Simulation summary

Compound; Space group; Functional; Remark; Result
TaNbMoPd; F-43m, no. 216; DFT-PBEsol; -; "elastic constant C44 84.52 GPa; Drude plasma energy (mean over directions) 5.707 eV; resistivity times mean free path, ρλ (mean over directions) 6.452 10⁻¹⁶ Ω m²; Poisson's ratio (Hill average) 0.385; longitudinal speed of sound in a polycrystal 4.982 km/s; transverse speed of sound in a polycrystal 2.155 km/s"
SrEuCu2As2; P-3m1, no. 164; PET-OMat-S (machine-learned potential); -; "elastic constant C44 37.00 GPa; Poisson's ratio (Hill average) 0.210; longitudinal speed of sound in a polycrystal 4.210 km/s; transverse speed of sound in a polycrystal 2.549 km/s; elastic Debye temperature 299.4 K"
Sn2GeS2Se4; P3m1, no. 156; PET-OMAD-S+D3(BJ) (machine-learned potential); doubtful: it relaxed to a cell whose proportions differ from the given one's by over 8%; "elastic constant C44 14.78 GPa; Poisson's ratio (Hill average) 0.301"
HgMg3S2Te2; P3m1, no. 156; SevenNet-l3i5 (machine-learned potential); -; "elastic constant C44 13.42 GPa; Poisson's ratio (Hill average) 0.337; longitudinal speed of sound in a polycrystal 3.755 km/s; transverse speed of sound in a polycrystal 1.863 km/s; elastic Debye temperature 202.0 K"